First-principles data

formula	case	method	remark	ligand-uptake reaction energy [eV]
α-Al<sub>2</sub>O<sub>3</sub>(0001) slab with a fluorinated surface holding 15.3 F per nm²	reaction Al* + F* + Hacnac(g) → Al(acnac)* + HF(g) (acnac = 4-iminopent-2-en-2-olate) at a top Al atom (originally bonded to 3 O and 3 F), 1.37 nm² slab cell	RPBE//r²SCAN+rVV10	not checked against measurements	1.47
LiF(100) surface	reaction Li* + F* + H(Me2amd)(g) → Li(Me2amd)* + HF(g) (Me2amd = N,N'-dimethylacetamidinate) at a top Li atom (originally bonded to 5 F), 1.18 nm² slab cell	r²SCAN+rVV10	not checked against measurements	2.19
bare (10-10) face of hexagonal wurtzite ZnO	reaction Zn* + Hhfac(g) → Zn(hfac)* + H* (on O) at a top Zn atom (originally bonded to 3 O), 1.34 nm² slab cell	ωB97M-V//r²SCAN+rVV10	not checked against measurements	-2.72
AlOF in amorphous form	reaction Al(CH3)* + F* + Al(CH3)3(g) → Al(CH3)2* + AlF(CH3)2(g) at a top Al atom (originally bonded to 4 F and 2 O), restructured surface, 1.39 nm² supercell	RPBE//r²SCAN+rVV10	not checked against measurements; a state may be metastable; one site of one small amorphous model	0.97
bare (110) surface of rutile SnO<sub>2</sub>	reaction Sn* + H(Me2amd)(g) → Sn(Me2amd)* + H* (on O) (Me2amd = N,N'-dimethylacetamidinate) at a top Sn atom (originally bonded to 5 O), 1.29 nm² slab cell	r²SCAN+rVV10	not checked against measurements; sensitive to the slab's thickness	-3.48
HfF<sub>4</sub>(100) surface	reaction Hf* + TMEDA(g) → Hf(TMEDA)* (TMEDA = tetramethylethylenediamine) at a top Hf atom (originally bonded to 6 F), 1.52 nm² slab cell	r²SCAN+rVV10	not checked against measurements	-2.07
HfF<sub>4</sub>(100) surface	reaction HfH3* + F* + SiH4(g) → HfH4* + SiH3F(g) at a top Hf atom (originally bonded to 6 F), 1.52 nm² slab cell	ωB97M-V//r²SCAN+rVV10	not checked against measurements	0.99
fluorinated (111) facet of bixbyite In<sub>2</sub>O<sub>3</sub> carrying 3.4 F per square nanometre	reaction In* + F* + Hhfac(g) → In(hfac)* + HF(g) at a top In atom (originally bonded to 3 O and 3 F), 1.78 nm² slab cell	RPBE//r²SCAN+rVV10	not checked against measurements; a state may be metastable	1.30
α-AlF<sub>3</sub>(01-12) decorated with a single added AlF<sub>3</sub> unit	reaction Al* + F* + C2H6(g) → Al(C2H5)* + HF(g) at the added Al atom (originally bonded to 5 F), 1.92 nm² slab cell	ωB97M-V//r²SCAN+rVV10	not checked against measurements	1.85
(111)-oriented Cu<sub>2</sub>O with a clean surface	reaction Cu* + CH3COOH(g) → Cu(CH3COO)* + H* (on O) at a top Cu atom (originally bonded to 1 O), 1.24 nm² slab cell	rev-vdW-DF2//r²SCAN+rVV10	not checked against measurements; a state may be metastable; another spin state is close in energy; its electronic state is in doubt	-1.18
LaF<sub>3</sub>(0001) surface	reaction La(hfac)* + F* + Hhfac(g) → La(hfac)2* + HF(g) at a top La atom (originally bonded to 9 F), 1.33 nm² slab cell	ωB97M-V//r²SCAN+rVV10	not checked against measurements; a state may be metastable	-0.45
Si<sub>3</sub>N<sub>4</sub>(0001) (beta phase) with surface concentrations of 6.0 × 10¹⁴ F/cm² and 6.0 × 10¹⁴ NH/cm²	reaction Si* + F* + HNMe2(g) → Si(NMe2)* + HF(g) at a top Si atom (originally bonded to 3 N and 1 F), 1.50 nm² slab cell	r²SCAN+rVV10	not checked against measurements	0.99
fluorinated monoclinic ZrO2(-111), with 18.0 F per nm²	reaction Zr(OCH3)3* + F* + CH3OH(g) → Zr(OCH3)4* + HF(g) at a top Zr atom (originally bonded to already come out onto the surface, 6.4 Å from its site, and has 6 F), in a rebuilt form of the surface, 1.33 nm² cell	ωB97M-V//r²SCAN+rVV10	not checked against measurements; includes a rearrangement of the surface; the surface has many rebuilt forms, and lower ones may exist; the surface is metastable, as it has a lower form	0.24
InF3(01-12)	reaction InH* + F* + SiH4(g) → InH2* + SiH3F(g) at a top In atom (originally bonded to 6 F), 1.17 nm² cell	ωB97M-V//r²SCAN+rVV10	not checked against measurements; a state may be metastable	-0.29
pristine β-Ga<sub>2</sub>O<sub>3</sub>(010)	reaction Ga(CF3COO)* + CF3COOH(g) → Ga(CF3COO)2* + H* (on O) at a top Ga atom (originally bonded to 3 O), 1.37 nm² slab cell	ωB97M-V//r²SCAN+rVV10	not checked against measurements; a state may be metastable; the surface is metastable, as it has a lower form	-3.18
amorphous HfOF2	reaction Hf* + F* + HBr(g) → HfBr* + HF(g) at a top Hf atom (originally bonded to 6 F), 1.39 nm² cell	RPBE//r²SCAN+rVV10	not checked against measurements; one site of one small amorphous model	0.33
CoCl<sub>2</sub>(10-14) surface	reaction Co(py)* + pyridine(g) → Co(py)2* (py = pyridine) at a top Co atom (originally bonded to 5 Cl), 1.49 nm² slab cell	ωB97M-V//r²SCAN+rVV10	not checked against measurements	-0.37
m-HfO<sub>2</sub>(-111) fluorinated to 18.3 F per nm²	reaction Hf* + F* + HCl(g) → HfCl* + HF(g) at a top Hf atom (originally bonded to already come out onto the surface, 6.3 Å from its site, and has 6 F), restructured surface, 1.31 nm² supercell	RPBE//r²SCAN+rVV10	not checked against measurements; the surface has many rebuilt forms, and lower ones may exist; the surface is metastable, as it has a lower form	0.31
ZnF2(110)	reaction Zn* + F* + HCl(g) → ZnCl* + HF(g) at a top Zn atom (originally bonded to 5 F), 1.65 nm² cell	ωB97M-V//r²SCAN+rVV10	not checked against measurements	-0.29
fluorinated bixbyite Y2O3(111), with 3.1 F per nm²	reaction YCl* + F* + HCl(g) → YCl2* + HF(g) at a top Y atom (originally bonded to 3 O and 3 F), 1.94 nm² cell	rev-vdW-DF2//r²SCAN+rVV10	not checked against measurements; a state may be metastable	0.10
MgCl<sub>2</sub>(10-14) surface	reaction Mg(CF3COO)* + Cl* + CF3COOH(g) → Mg(CF3COO)2* + HCl(g) at a top Mg atom (originally bonded to 5 Cl), 1.56 nm² slab cell	r²SCAN+rVV10	not checked against measurements	-0.18
β-ZrF4(-111)	reaction Zr* + pyridine(g) → Zr(py)* (py = pyridine) at a top Zr atom (originally bonded to 6 F), 1.80 nm² cell	r²SCAN+rVV10	not checked against measurements; a state may be metastable	-1.30
GaF<sub>3</sub> in amorphous form	reaction Ga* + F* + CH4(g) → Ga(CH3)* + HF(g) at a top Ga atom (originally bonded to 5 F), 1.39 nm² slab cell	RPBE//r²SCAN+rVV10	not checked against measurements; one site of one small amorphous model	0.31
clean (0001)-oriented surface of La<sub>2</sub>O<sub>3</sub> in the hexagonal phase	reaction La(HCOO)* + HCOOH(g) → La(HCOO)2* + H* (on O) at a top La atom (originally bonded to 6 O), 1.20 nm² slab cell	HSE06-D3(BJ)//r²SCAN+rVV10	not checked against measurements	-2.19